Calculated properties

## the reaction Ti(CH3)Cl3* → TiCl3* + CH3* on Al-terminated Al3Ti(110) precovered with 7.1 CH3 per nm², 1.4 nm² cell
RPBE//rev-vdW-DF2 results
remark: an adsorbed state may be short-lived; the layer has a lower arrangement that the search missed; the saddle has no imaginary mode on a rigid slab; the program warned about an electronic state; the search may have missed a lower arrangement of the layer; the layer is metastable; a lower path may have been missed; the reactant is unbound in this method, so this means little
intrinsic activation energy of the surface step, from the adsorbed reactant: 2.08 eV

## Mo((CH3)3CN)2(N(CH3)2)2* → Mo((CH3)3CN)(N(CH3)2)2* + (CH3)3CN* on Mo(110) with 9.1 CO/nm² preadsorbed, 1.75 nm² surface supercell
r²SCAN+rVV10//rev-vdW-DF2 results
remark: the same calculation in rev-vdW-DF2 missed its lab check on clean surfaces' barriers; the barrier may be far too high, as the path may not begin at the reactant's lowest pose; the layer rearranges into a higher form than its reference, and a lower one may exist; only an estimate, as no saddle converged
intrinsic activation energy of the surface step, from the adsorbed reactant: 2.91 eV
TS energy vs. gas-phase reactant: 1.46 eV